DFT results

| Crystal | Space group | Case | Method | CBM depth below vacuum [eV] | measured |
|---|---|---|---|---|---|
| BiAsSe$_{3}$ | R3m | two-dimensional (2D) nanosheet, N = 2 layers | vdW-DF-C09 | 5.0 | - |
| (10$\bar{1}$1) ilmenite MgTiO$_{3}$ surface | - | 8.3-Å-thick slab | DFT-PBEsol | 2.8 | - |
| (010) MgY$_{2}$HfO$_{6}$ surface | P2$_{1}$/c | 8.5-Å-thick slab | r2SCAN+D3(BJ) | 2.4 | - |
| SrPb4Se5 | Immm | (010) surface, 9.2 Å film | DFT (r2SCAN) | 3.3 | - |
| (11$\bar{2}$0) Ca$_{2}$Au$_{2}$AsSb surface | P3m1 | 6.8-Å-thick slab | DFT (r2SCAN) | 3.3 | - |
| (010) CuInS$_{2}$ surface | Pna2$_{1}$ | 15.5-Å-thick slab | DFT-PBEsol | 4.6 | CuInS2 (chalcopyrite, I-42d): electron affinity 4.04 eV |
| ZnAlSbTe | R3m | (11-20) surface, 6.5 Å film | hybrid DFT (HSE06) | 4.3 | - |
| (010) Ca$_{5}$MgS$_{6}$ surface | C2/m | 5.9-Å-thick slab | DFT-PBEsol | 2.4 | - |
| (100) Ba$_{2}$CdBi$_{2}$ surface | Cmc2$_{1}$ | 7.5-Å-thick slab | hybrid DFT (HSE06) | 3.1 | - |
| CaLaCuTe3 | P21/m | (110) surface, 7.7 Å film | HSEsol | 3.0 | - |
| Li2MgTiO4 | I-4m2 | (100) surface, 10.1 Å film | DFT-PBEsol | 3.7 | - |
| (11$\bar{2}$0) CsMnBiCl$_{6}$ surface | P312 | 3.4-Å-thick slab | DFT (r2SCAN) | 3.8 | - |